| Crystal | Space group | Case | Method | Remark | Result |
|---|---|---|---|---|---|
| corundum-type gallium oxide | - | Cl dopant on an O site (ClO), charge +1, defect conc. 1E20 cm-3, w/o free-carrier scattering | r2SCAN + T-matrix and Boltzmann transport | this method missed its lab check on dopants that give free carriers; the defect's scattering is probably a little low | average phonon-defect scattering rate at 1.5 THz due to force-constant changes only 0.87 ns⁻¹; average phonon-defect scattering rate at 2 THz due to force-constant changes only 3.2 ns⁻¹; average phonon-defect scattering rate at 3 THz due to force-constant changes only 42 ns⁻¹; average phonon-defect scattering rate at 4 THz due to force-constant changes only 81 ns⁻¹; average phonon-defect scattering rate at 6 THz due to force-constant changes only 65 ns⁻¹; average phonon-defect scattering rate at 8 THz due to force-constant changes only 110 ns⁻¹ |
| β-silicon nitride | - | As dopant on a Si site (AsSi), 1×10²⁰ cm⁻³ defects in the -3 charge state, As displaced on relaxation into an interstitial–vacancy-like pair, without phonon–carrier scattering | r2SCAN + T-matrix and Boltzmann transport | this method missed its lab check on dopants that give free carriers; the defect's scattering is probably a little low; this method makes the pure crystal's conductivity far too high | average phonon-defect scattering rate at 2 THz due to force-constant changes only 1.1 ns⁻¹; average phonon-defect scattering rate at 3 THz due to force-constant changes only 13 ns⁻¹; average phonon-defect scattering rate at 4 THz due to force-constant changes only 45 ns⁻¹; average phonon-defect scattering rate at 6 THz due to force-constant changes only 200 ns⁻¹; average phonon-defect scattering rate at 8 THz due to force-constant changes only 220 ns⁻¹; average phonon-defect scattering rate at 12 THz due to force-constant changes only 210 ns⁻¹ |
| ZnTe (zinc telluride) | - | Al dopant on a Zn site (AlZn), charge +1, defect conc. 1E20 cm-3, w/o free-carrier scattering | PBEsol (partly with r2SCAN force constants) + T-matrix and Boltzmann transport | the same calculation in r2SCAN missed its lab check on dopants that give free carriers; the defect's scattering is probably a little low | average phonon-defect scattering rate at 0.5 THz due to force-constant changes only 0.014 ns⁻¹; average phonon-defect scattering rate at 1 THz due to force-constant changes only 0.38 ns⁻¹; average phonon-defect scattering rate at 1.5 THz due to force-constant changes only 7.4 ns⁻¹; average phonon-defect scattering rate at 2 THz due to force-constant changes only 8.0 ns⁻¹ |
| ZnInGaO4 (indium gallium zinc oxide) | R3m | Zr dopant on an In site (ZrIn), ordered model, q = +1, n_def = 1×10²⁰ cm⁻³, without phonon-carrier scattering | HSE06 (partly with r2SCAN force constants) + T-matrix and Boltzmann transport | the same calculation in r2SCAN missed its lab check on dopants that give free carriers; the defect's scattering is probably a little low; the change in the bonds probably reaches beyond the atoms calculated; the real, disordered material conducts heat much less well | average phonon-defect scattering rate at 0.5 THz due to force-constant changes only 0.0087 ns⁻¹; average phonon-defect scattering rate at 1 THz due to force-constant changes only 0.18 ns⁻¹; average phonon-defect scattering rate at 2 THz due to force-constant changes only 2.7 ns⁻¹ |
| GaN (gallium nitride) | - | Ta interstitial defect (Ta_i), charge +3, defect conc. 1E20 cm-3, w/o free-carrier scattering | PBEsol (partly with r2SCAN force constants) + T-matrix and Boltzmann transport | the same calculation in r2SCAN missed its lab check on dopants that give free carriers; the defect's scattering is probably a little low; rough, as a distortion around the defect is nearly unstable | average phonon-defect scattering rate at 1 THz due to force-constant changes only 5.1 ns⁻¹; average phonon-defect scattering rate at 1.5 THz due to force-constant changes only 130 ns⁻¹; average phonon-defect scattering rate at 2 THz due to force-constant changes only 130 ns⁻¹; average phonon-defect scattering rate at 3 THz due to force-constant changes only 130 ns⁻¹; average phonon-defect scattering rate at 4 THz due to force-constant changes only 140 ns⁻¹; average phonon-defect scattering rate at 6 THz due to force-constant changes only 160 ns⁻¹ |
| 4H-silicon carbide | - | Fe dopant on a Si site (FeSi), 4H, Si(h) site, charge state +2, 2 unpaired electrons, free-carrier scattering neglected, defect concentration 1×10²⁰ cm⁻³ | r2SCAN + T-matrix and Boltzmann transport | this method missed its lab check on dopants that give free carriers; the defect's scattering is probably a little low; leaves out scattering by the defect's spin or reorientation | average phonon-defect scattering rate at 2 THz due to force-constant changes only 0.12 ns⁻¹; average phonon-defect scattering rate at 3 THz due to force-constant changes only 0.57 ns⁻¹; average phonon-defect scattering rate at 4 THz due to force-constant changes only 1.7 ns⁻¹; average phonon-defect scattering rate at 6 THz due to force-constant changes only 7.8 ns⁻¹; average phonon-defect scattering rate at 8 THz due to force-constant changes only 38 ns⁻¹; average phonon-defect scattering rate at 12 THz due to force-constant changes only 69 ns⁻¹ |